Formula & Case & Functional & Remark & Segregation energy at the preferred site with respect to the substitutional position in bulk Cu (negative = exothermic) [eV] \\
\hline
Ru solute atom at the [1-10]-axis Σ11 symmetric tilt CSL boundary on the (332) plane of fcc Cu & one impurity atom per 1.20 nm² & RPBE & the same calculation in r2SCAN missed its lab check & 0.02 \\